First-principles data

When In2Ga2AsP3 (space group R3m, #160) (pressurized to 2 GPa) is calculated with SOGGA (remark: without LO-TO splitting), the maximum zone-center phonon frequency (no LO-TO splitting) is 480 cm^-1.
We ran HSE06 on Pd3Se2 (space group R32, #155) and found that its DOS near E_F (about ±0.4 eV) is 0.289 states/eV per atom and its highest Gamma-point phonon wavenumber of the calculated cell is 219.5 cm^-1.
When MgCd2S3 (space group P3m1) (-1% biaxial strain in the (0001) plane) is calculated with MACE-MPA-0 (machine-learned potential), the atomic volume is 25.0 A^3/atom.
We ran PBEsol on CdHfO3 (space group R-3, #148) and found that its ΔH_f is -2.53 eV atom⁻¹.
When In2Al2SbAs3 (space group P-4m2) (-0.75% uniaxial strain along [001]) is calculated with HSE06 (remark: without LO-TO splitting), the maximum zone-center phonon frequency (no LO-TO splitting) is 356 cm^-1.
When TiRu2Al3 (space group P4/mmm) (on the lattice of TiCo2Al3) is calculated with r2SCAN, the out-of-plane (c-axis) ρλ product is 12.41 10⁻¹⁶ Ω m².
When AgMn2InTe4 (space group I-42m, #121) (+1.5% biaxial strain in (001), no Poisson relaxation) is calculated with r2SCAN, the frequency of the lowest Γ-point optical mode (negative values denote imaginary frequencies) is 40.62 cm^-1.
When Y2CuZnAs2O2 (space group P-4m2) (+0.8% biaxial strain in the (110) plane) is calculated with PBEsol, the frequency of the lowest Γ-point optical mode (negative values denote imaginary frequencies) is 57.62 cm^-1.
We ran r2SCAN on CaAg2SnSe4 (space group I-4, #82) and found that its ΔH_f is -0.73 eV atom⁻¹.
When half-Heusler ZrPdGe (space group F-43m) is calculated with PBEsol (remark: doubtful), the direction-averaged optical dielectric constant is 19.19, the mean κ_lat (T = 300 K) is 18.20 W/(m K), the isotopically pure lattice thermal conductivity κ_pure at 300 K, averaged over x, y and z is 19.55 W/(m K) and the directionally averaged long-wavelength refractive index is 4.381.
We ran HSE06 on MoCr7 (space group I4/mmm, #139) (remark: without LO-TO splitting) and found that its maximum zone-center phonon frequency (no LO-TO splitting) is 362 cm^-1.
When AgCuAl2Te4 (space group I-4, #82) is calculated with GW (G0W0 from HSE06), the calculated bandgap is 2.29 eV.
We ran GFN1-xTB (tight binding) on Ga2AlAs3 (space group I-4m2, #119) ((001) plane strained biaxially by -1%) and found that its energy relative to the unstrained structure is 1.213 meV per atom and its average of the two in-plane principal stresses (tension taken as positive) is -0.846 GPa.
We ran SG4 on Zr2RhNiCu2Al2 (space group P-4m2) and found that its atomic volume is 14.8 A^3/atom.
When TiTaNb2N4 (space group P4mm, #99) (constrained to the HfTaNb2N4 lattice) is calculated with OFR2, the DOS near E_F (about ±0.2 eV) is 0.468 states/eV per atom.
We ran HSE06 on HfGeO4 (space group I41/amd) and found that its m_e* is 0.47 m_e.